DFT results

When an In atom (bonded to 5 O; 2.71 Å from the defect) at interstitial H (charge -1; as a hydroxyl; nearest metals Zn at 2.5 Å, In at 2.7 Å, In at 2.7 Å, Zn at 3.1 Å and In at 3.3 Å) in low-density a-InGaZnO4 model with ρ = 5.24 g·cm⁻³ is calculated with HSE06 on r2SCAN geometries (remark: such values missed their lab check, which had only other elements; a learned potential made the glass; it may ionize in a larger cell; metals trap two of the electrons, and in HSE06 such forms are almost never as stable as charge +1; includes a lasting rearrangement of the glass; the sign means little, as η is near 1), the quadrupole coupling C_Q of ¹¹⁵In is -259 MHz.